Calculations on rhombohedral LaCu<sub>3</sub>O<sub>2</sub>(CO<sub>3</sub>) (space group R3m) with r²SCAN+rVV10 yield a volume of 15.9 Å³ per atom.
Calculations on cubic Cs<sub>2</sub>KScF<sub>6</sub> (space group Fm-3m) with r²SCAN yield a bulk modulus of 38 GPa.
Calculations on a rhombohedral Ti<sub>3</sub>MoFe<sub>8</sub>(10-11) slab (space group R3m) with r²SCAN yield a surface energy of 2.59 J/m².
Calculations on the (001) surface of LiBe2H3(BH4)2 (space group I-4) with r²SCAN yield a surface energy of 0.10 J/m².
Calculations on Mn2Rh2H (space group Cmce) with r²SCAN yield a formation energy of -0.36 eV per atom.
Calculations on MnCo2As (space group I-4m2) with r²SCAN yield a density of 8.06 g/cm³, an energy above competing phases of 193 meV/atom, a cohesive energy of 3.94 eV/atom and a states at Fermi level of 0.86 per eV per atom.
With r²SCAN+rVV10, we obtain for CsCu2F6 (space group I41/amd) a shear modulus of 14 GPa and a Young's modulus of 40 GPa.
With r²SCAN+rVV10, we obtain for monoclinic NiMo<sub>6</sub>Te<sub>6</sub> (space group C2/m) a formation energy of -0.21 eV per atom.
Calculations on an orthorhombic CrRuP(101) slab (space group Pnma) with r²SCAN yield a surface energy of 1.92 J/m².
With r²SCAN+rVV10, we obtain for the (11-1) surface of monoclinic Mg<sub>2</sub>(CH<sub>2</sub>O<sub>2</sub>N)(BO<sub>3</sub>) (space group C2) a surface energy of 0.72 J/m².
With r²SCAN+rVV10, we obtain for tetragonal HfNiAs<sub>2</sub> (space group P4/nmm) a density of 10.18 g/cm³, an energy above competing phases of 50 meV/atom, a cohesive energy of 5.15 eV/atom and a states at Fermi level of 0.34 per eV per atom.
Calculations on monoclinic CuNiCoSnS<sub>4</sub> (space group Cm) with r²SCAN+rVV10 yield a volume of 16.7 Å³ per atom.